Computed values

rhombohedral CeSc3B4O12 in R32 was studied in r2SCAN+U, where its formation energy equals -3.38 eV/atom.

L12 Ir3Ta in Pm-3m was studied in r²SCAN, where its formation energy equals -0.75 eV/atom.

HfCuSiAs in P4/nmm was studied in r²SCAN, where its formation energy equals -0.59 eV/atom.

Within r²SCAN, orthorhombic InLuO3 in Pnma is found to have a formation energy of -2.78 eV/atom.

Within r²SCAN, trigonal SrGeTeO6 in P-31c is found to have a formation energy of -1.97 eV/atom.

Within r2SCAN+U, monoclinic CoBa3O4 in C2/c is found to have a formation energy of -2.47 eV/atom.

Within r2SCAN+rVV10, monoclinic CrTeSe4 in P2/m is found to have a formation energy of -0.34 eV/atom.

Cu6Zn3As4S12 in R3 was studied in r²SCAN, where its formation energy equals -0.43 eV/atom.

Within r2SCAN+U, monoclinic Ti2CrF9 in C2 is found to have a formation energy of -3.46 eV/atom.

Within r²SCAN, tetragonal Pt2Li5H9 in I4/mcm is found to have a formation energy of -0.48 eV/atom.

Within r²SCAN, monoclinic CdSiAsP in Cc is found to have a formation energy of -0.24 eV/atom.

rhombohedral BiYO3 in R3c was studied in r²SCAN, where its formation energy equals -2.53 eV/atom.

Within r2SCAN+rVV10, Rb2NaAlAs2 in Ibam is found to have a formation energy of -0.72 eV/atom.

Within r²SCAN, CuGe2P3 in Imm2 is found to have a formation energy of -0.14 eV/atom.

Within r2SCAN+U+rVV10, saltonseaite (K3NaMnCl6) in R-3c is found to have a formation energy of -2.08 eV/atom.

Within r²SCAN, Cu2ZnIn2S5 in Cm is found to have a formation energy of -0.70 eV/atom.

tetragonal PtEu2BaO5 in P-4b2 was studied in r²SCAN, where its formation energy equals -2.58 eV/atom.

Within r2SCAN+rVV10, trigonal Mg5Te4Se in P3m1 is found to have a formation energy of -1.10 eV/atom.

Within r²SCAN, Sr4Sn4O11 in P1 is found to have a formation energy of -2.37 eV/atom.

tetragonal InBa2O3F in P4/nmm was studied in r²SCAN, where its formation energy equals -2.81 eV/atom.

Within r2SCAN+rVV10, monoclinic ThSe3 in P21/m is found to have a formation energy of -1.57 eV/atom.

Within r²SCAN, tetragonal InAgSiS4 in I-4 is found to have a formation energy of -0.66 eV/atom.

rhombohedral HfMn3Ba4O12 in R-3m was studied in r2SCAN+U, where its formation energy equals -2.86 eV/atom.

monoclinic SnAgF5 in C2/c was studied in r²SCAN, where its formation energy equals -2.26 eV/atom.

Within r2SCAN+rVV10, rhombohedral In2MgSe4 in R-3m is found to have a formation energy of -0.91 eV/atom.

monoclinic BiSO4F in C2/m was studied in r²SCAN, where its formation energy equals -1.67 eV/atom.

RbNa2AuO2 in Pnnm was studied in r²SCAN, where its formation energy equals -1.19 eV/atom.

Within r²SCAN, monoclinic In3TlS5 in C2/m is found to have a formation energy of -0.74 eV/atom.

Within r²SCAN, tetragonal Cu2La2O2SeS in P4mm is found to have a formation energy of -2.24 eV/atom.

InTa3O9 in P21/m was studied in r²SCAN, where its formation energy equals -2.82 eV/atom.

orthorhombic VMg2BiO6 in Cmcm was studied in r²SCAN, where its formation energy equals -2.48 eV/atom.

Within r²SCAN, face-centered cubic Ac is found to have a formation energy of 0.00 eV/atom.